Calculated properties

bare tungsten(110), reaction Hf(MeCp)2Me(OMe) → Hf(MeCp)2(OMe)* + Me* (Hf(MeCp)2Me(OMe) = methoxo(methyl)bis(methylcyclopentadienyl)hafnium) at a full inhibitor layer of butanethiol (bound by BuSH → C4H9S* + ½ H2; 6.1 per nm²), 1.48 nm² surface unit cell, gas-phase pressure of 10 Pa by transition-state theory on optB88-vdW//r2SCAN+rVV10 (remark: not checked against measurements; from a constrained structure, not a true saddle; the final products' energy is unknown; with estimated vibrations) -> log10 of the site-normalized net reaction rate in s⁻¹ at 150 °C, with competing channels neglected -87.1, log10 of the site-normalized net reaction rate in s⁻¹ at 250 °C, with competing channels neglected -71.5, log10 of the site-normalized net reaction rate in s⁻¹ at 350 °C, with competing channels neglected -60.8
Si(100)-(2×1), with one H on each dimer atom, carrying the product of Mo(cht)(CO)3 → Mo(cht)(CO)2* + CO, reaction Mo(cht)(CO)2* + H2 → Mo(cht)(CO)(H2)* + CO, 1.18 nm² surface unit cell, gas-phase pressure of 10 Pa by transition-state theory on optB88-vdW//r2SCAN+rVV10 (remark: not checked against measurements; the saddle may be that of another motion; with estimated vibrations) -> log10 of the site-normalized net reaction rate in s⁻¹ at 150 °C, with competing channels neglected -16.0, log10 of the site-normalized net reaction rate in s⁻¹ at 250 °C, with competing channels neglected -11.9, log10 of the site-normalized net reaction rate in s⁻¹ at 350 °C, with competing channels neglected -9.1, log10 of the site-normalized net reaction rate in s⁻¹ at 450 °C, with competing channels neglected -7.0
a-Ta2O5 (4.7 OH/nm²), reaction Mo(MeCp)(CO)2(NO) → Mo(CO)2(NO)* + MeCp* (Mo(MeCp)(CO)2(NO) = dicarbonyl(methylcyclopentadienyl)(nitrosyl)molybdenum), 1.27 nm² surface unit cell, gas-phase pressure of 10 Pa by transition-state theory on optB88-vdW//r2SCAN+rVV10 (remark: r2SCAN+rVV10 missed its lab check on sticking probabilities; one patch of a glass that a learned potential made; the product can fall back, so it assumes a further step that takes 1 s; the saddle may be that of another motion; the slab has a lower form; with estimated vibrations) -> log10 of the site-normalized net reaction rate in s⁻¹ at 150 °C, with competing channels neglected -9.8, log10 of the site-normalized net reaction rate in s⁻¹ at 250 °C, with competing channels neglected -9.9, log10 of the site-normalized net reaction rate in s⁻¹ at 350 °C, with competing channels neglected -10.7, log10 of the site-normalized net reaction rate in s⁻¹ at 450 °C, with competing channels neglected -11.2
bare Ru(0001), reaction C7H18NSi* → CH2* + C6H16NSi* at a full inhibitor layer of (diethylamino)trimethylsilane (bound by SiMe3(NEt2) → SiC7H18N* + ½ H2; 1.9 per nm²), 1.57 nm² cell by transition-state theory on optB88-vdW//r2SCAN+rVV10 (remark: r2SCAN+rVV10 missed its lab check on layers' densities and losses; faster ways of decomposing weren't searched; the product can fall back, so it assumes a further step that takes 1 s; the products may lie far above their lowest places; with estimated vibrations) -> log10 of the site-normalized net reaction rate in s⁻¹ at 150 °C, with competing channels neglected -0.2, log10 of the site-normalized net reaction rate in s⁻¹ at 250 °C, with competing channels neglected -0.2, log10 of the site-normalized net reaction rate in s⁻¹ at 350 °C, with competing channels neglected -0.3, log10 of the site-normalized net reaction rate in s⁻¹ at 450 °C, with competing channels neglected -0.3